Computed values

## HfSeTe in Cm, sheet, 1 layer
r2SCAN+D3(BJ) results
cleaving energy: 0.32 J/m2

## Sc6Ge2PTe3 in C2/m, (010) surface, 11.8 Å film
r2SCAN+D3(BJ)-ATM+SOC results
mean density of states in a window of roughly ±0.2 eV centred on EF: 0.383 states/eV per atom

## AgO₂Rb₃STl₂ in P4̄m2, tetragonal
DFT (r2SCAN) results
me*: 0.64 m_0

## Hf₂RhRu in Fm3̄m, cubic, (1 1 0)-oriented surface, 9.1 Å slab
DFT (r2SCAN) results
mean nearest-neighbour distance: 2.717 angstrom
film thickness (nucleus to nucleus): 6.976 angstrom
smallest interatomic separation: 2.619 angstrom

## AlFeLi₂O₄ in Pmn2₁, orthorhombic, neutral vacancy on the oxygen sublattice (V_{O}) (site 1 of 3), supercell of 32 atoms
hybrid DFT (HSE06) results
computed gap between the highest occupied and lowest unoccupied levels: 1.262 eV
total magnetic moment per cell: 18 μB
largest on-site spin moment: 4.134 μB

## famatinite Cu₃S₄Sb
HISS results
mean density of states in a window of roughly ±0.4 eV centred on EF: 0.010 states/eV per atom

## As₂HfS₂Zr in C2, monoclinic, neutral vacancy on the hafnium sublattice (V_{Hf}), supercell of 30 atoms
DFT (r2SCAN) results
mean density of states in a window of roughly ±0.4 eV centred on EF: 0.258 states/eV per atom

## Ag₂BeI₄ in I4̄2m, tetragonal, (1 0 1)-oriented surface, 11.2 Å slab
SevenNet-0 (machine-learned potential) results
surface energy per unit area: 0.05 J/m2